O4TeZn (space group No. 60) by r2SCAN+SOC -> VB spin splitting 0.00 meV, coefficient α of the SOC-induced valence-band spin splitting 0.00 eV Å, spin splitting Δ_CB 0.00 meV, spin-splitting strength α in the conduction band 0.00 eV Å
lithium nitride hydride (Li4NH) (space group No. 88) by GW (G₀W₀@r2SCAN) -> calculated energy band gap 3.53 eV